Simulation summary

## MgSi2 [#166]
r²SCAN results
near-Fermi-level density of states (DOS, window half-width ≈ 0.2 eV): 0.240 states/eV per atom
mean Fermi speed: 7.833 10⁵ m/s
direction-averaged ω_p: 4.754 eV
in-plane Drude plasma frequency: 3.957 eV
intraband plasma frequency ω_p (E ∥ c): 6.040 eV
directionally averaged resistivity–mean free path product: 18.82 10⁻¹⁶ Ω m²